Computed values

Calculations on Ti$_5$Cu$_3$ in P4/mmm with DFT (PBEsol) yield an elastic constant C33 of 168.0 GPa, an elastic constant C44 of 85.06 GPa, a Poisson's ratio (Hill average) of 0.335, a longitudinal speed of sound in a polycrystal of 5.800 km/s, a transverse speed of sound in a polycrystal of 2.889 km/s and an elastic Debye temperature of 394.8 K. Calculations on CoGa2Al6 in P-62m with MACE-MPA-0 (machine-learned potential) yield a shear modulus (Hill average) of 21.44 GPa, a Young's modulus (Hill average) of 59.07 GPa, an elastic constant C11 of 120.4 GPa, an elastic constant C12 of 71.87 GPa, an elastic constant C13 of 69.48 GPa and an elastic constant C33 of 82.04 GPa. Calculations on TaMo$_3$Se$_6$Te$_2$ in Cm with HSE06+D3(BJ) yield a calculated band gap of 0.0 eV. With hybrid DFT (HSE06), we obtain for CaBi$_2$O$_6$ in P$\bar{3}$1m (+1% (10$\bar{1}$0) biaxial strain) an electron effective mass of 0.38 m_e. With DFT (PBEsol), we obtain for K$_2$AgAuO$_2$ in C2/m a calculated smallest direct gap of 1.582 eV. Calculations on Mg2Cd8SeSTe8 in P1, #1 (at 1.5 GPa) with DFT (PBEsol) yield a hole mass (harmonic mean over directions) of 0.208 m_e. With DFT (LDA), we obtain for Ag$_2$InGaS$_4$ in P$\bar{3}$m1 a calculated band gap of 0.6 eV. Calculations on CsTlZn$_2$P$_2$ in P$\bar{3}$m1 with hybrid DFT (HSE06) yield a calculated smallest direct gap of 1.365 eV. With hybrid DFT (HSE06), we obtain for Mg$_7$MnO$_8$ in P4/mmm a magnetic moment of 0.3 μB/atom. With PET-OMAD-S (machine-learned potential), we obtain for LuAg4 in I4/m an elastic constant C44 of 61.59 GPa, a Poisson's ratio (Hill average) of 0.367, a longitudinal speed of sound in a polycrystal of 3.341 km/s, a transverse speed of sound in a polycrystal of 1.532 km/s and an elastic Debye temperature of 195.0 K. With DFT (r2SCAN), we obtain for In$_2$AlAsN$_4$ in Pm a volume of 14 Å³/atom. Calculations on C$_{12}$H$_{12}$N$_2$Te$_2$ in P$\bar{1}$ (at 4 GPa) with DFT (r2SCAN) yield a calculated band gap of 1.3 eV. With hybrid DFT (HSE06), we obtain for CrRh2 in I4/mmm a bulk modulus of 289 GPa. Calculations on Ba$_2$SrCu$_3$As$_3$ in R32 (ordered R32 structure with 42% unlike-atom pairs) with PET-OMat-S (machine-learned potential) yield a formation energy of -0.7 eV/atom. With DFT (PBEsol), we obtain for Hf3ZrCu4 in P4/mmm (remark: doubtful) a magnetic moment of 0.1 μB/atom. Calculations on 2H-WTe$_2$ (+0.75% [11$\bar{2}$0] uniaxial strain) with MN12-SX yield a reflectance at 589 nm of 40.96 %, a refractive index at 589 nm of 4.362, an extinction coefficient at 589 nm of 0.895, a refractive index at 193 nm of 1.488 and an extinction coefficient at 193 nm of 2.446.